| Formula | Symmetry | System | Theory | Result |
|---|---|---|---|---|
| Nb5Co intermetallic | P4/mmm | - | BLYP | mean density of states in a window of roughly ±0.4 eV centred on EF 1.144 states/eV per atom |
| CaLaTi4Ir6 | I4/mmm | - | r2SCAN | mean density of states in a window of roughly ±0.4 eV centred on EF 0.501 states/eV per atom; max. Γ phonon freq. (computed cell) 333.0 1/cm; energy relative to the composition-weighted average of CaTi2Ir3 and LaTi2Ir3 in their P4/mmm forms 5.390 meV/atom |
| TaPt2 intermetallic | Cmcm | - | r2SCAN | mean density of states in a window of roughly ±0.4 eV centred on EF 0.366 states/eV per atom |
| Hf2PdPt3Au2 intermetallic | C222 | - | vdW-DF2 | mean density of states in a window of roughly ±0.4 eV centred on EF 0.346 states/eV per atom; energy relative to the composition-weighted average of HfPd2Au and HfPt2Au in their I4/mmm forms -8.502 meV/atom |
| Hf3Ag2AuZn6 intermetallic | Immm | - | SOGGA | mean density of states in a window of roughly ±0.4 eV centred on EF 0.410 states/eV per atom; energy relative to the composition-weighted average of HfAgZn2 and HfAuZn2 in their Fm-3m forms -0.853 meV/atom |
| L10 IrMn | P4/mmm | +5.4% shear strain between [110] and [001] | rSCAN | mean density of states in a window of roughly ±0.4 eV centred on EF 1.108 states/eV per atom; highest spin moment of any atom 3.416 μ_B |
| barium indium gallium silicide (Ba4InGa5Si2) | Imm2 | - | PBEsol | mean density of states in a window of roughly ±0.4 eV centred on EF 0.581 states/eV per atom |
| Ag2HgSiSe3Te | Cm | - | N12 | mean density of states in a window of roughly ±0.4 eV centred on EF 0.135 states/eV per atom |
| As2 Ga6 N3 P1 | P31m | - | SG4 | mean density of states in a window of roughly ±0.4 eV centred on EF 0.119 states/eV per atom |
| TiCoAl2 intermetallic | Cmmm | - | r2SCAN | mean density of states in a window of roughly ±0.4 eV centred on EF 0.676 states/eV per atom |
| Ba4Ca4GaSn3 intermetallic | P1 | - | PBEsol | mean density of states in a window of roughly ±0.4 eV centred on EF 0.821 states/eV per atom; shear modulus (VRH average) 10.86 GPa; aggregate Young's modulus Y (VRH) 27.88 GPa; max. Γ phonon freq. (computed cell) 170.8 1/cm; energy relative to the composition-weighted average of BaCaGa and BaCaSn in their C2/m forms -0.910 meV/atom; VRH Poisson's ratio 0.284 |
| Ni3PdSi8 | Pm-3m | - | HSEsol | mean density of states in a window of roughly ±0.4 eV centred on EF 0.209 states/eV per atom |
| Ta2Zr | C2/m | - | SG4 | mean density of states in a window of roughly ±0.4 eV centred on EF 1.324 states/eV per atom |
| Ga2 Sb1 Te4 | I4/m | - | LDA | mean density of states in a window of roughly ±0.4 eV centred on EF 0.529 states/eV per atom |
| NbW4TiC6 | P-6m2 | - | revTPSS | mean density of states in a window of roughly ±0.4 eV centred on EF 0.435 states/eV per atom; spin polarization near the Fermi level 7.88 %; highest spin moment of any atom 0.394 μ_B |
| tin silicide (SnSi3) | P3m1 | in the GeSi3 lattice | LDA | mean density of states in a window of roughly ±0.4 eV centred on EF 0.124 states/eV per atom |